{"formula": "monoclinic ZnRuO4", "sg": "P2/c", "case": "fluorine in an interstitial position (F_i)", "xc": "DFT (r2SCAN)", "change of the cell's net moment with one F atom added [μB]": 1}